Simulation summary

Task: estimate the HSE06 result for Al on Ti's site in Pb3ZrTi2O9 (Pmm2) (remark: further charges may be stable).
Answer: transition level above valence band (+1/-1) 0.17 eV and transition level below conduction band (+1/-1) 3.22 eV

Q: What does HSE06 give for interstitial oxygen in 3R-copper gallium oxide?
A: The transition level above valence band (+1/0) is 0.76 eV, the transition level below conduction band (+1/0) is 1.69 eV, the transition level above valence band (0/-1) is 1.73 eV, the transition level below conduction band (0/-1) is 0.72 eV, the transition level above valence band (-1/-2) is 2.34 eV and the transition level below conduction band (-1/-2) is 0.11 eV.

Task: estimate the r2SCAN+rVV10 with HSE06 band edges result for an aluminum dopant on a magnesium site in Mg2 Sb2 Sr1 (P-3m1, No. 164).
Answer: transition level above valence band (+1/0) 1.48 eV and transition level below conduction band (+1/0) 0.02 eV

Q: What does r2SCAN+rVV10 with HSE06 band edges give for N on O's site in Rb5LiO2Te (P4/mmm)?
A: The transition level above valence band (+1/0) is 0.69 eV and the transition level below conduction band (+1/0) is 1.26 eV.

Task: estimate the r2SCAN+rVV10 with HSE06 band edges result for interstitial H in rock-salt PbSe (Fm-3m) (remark: further charges may be stable).
Answer: transition level above valence band (+1/-1) 0.62 eV and transition level below conduction band (+1/-1) 0.10 eV

Task: estimate the r2SCAN with HSE06 band edges result for a fluorine dopant on a selenium site in Ag1 Se2 Y1 (P212121, No. 19) (site 4a at 0.23 0.99 0.53).
Answer: transition level above valence band (+1/-1) 1.20 eV and transition level below conduction band (+1/-1) 0.85 eV

Task: estimate the r2SCAN with HSE06 band edges result for the hydrogen interstitial in SrSnO3 (strontium stannate) (Cmcm, No. 63).
Answer: transition level above valence band (+1/0) 4.09 eV and transition level below conduction band (+1/0) 0.03 eV

Q: What does HSE06 give for interstitial molybdenum in Mo1 O12 Y6 (R-3, No. 148)?
A: The transition level above valence band (+6/+5) is 1.74 eV, the transition level below conduction band (+6/+5) is 2.11 eV, the transition level above valence band (+3/+2) is 3.35 eV and the transition level below conduction band (+3/+2) is 0.50 eV.